Calculated properties

r2SCAN gives a Ge dangling bond (backed by three O) with Sb in place of the Ge near the interface of GeO2 on Ge(001) (3.6 Å into the a-GeO₂ from interface 2) (remark: one site in one model; a nearby site is lower; a lower state of another sort isn't counted; not checked against measurements) a passivation reaction energy (negative if exothermic) exchanging atoms with rhombohedral Sb and Ge (Fermi level at mid-gap of Ge) of -0.66 eV.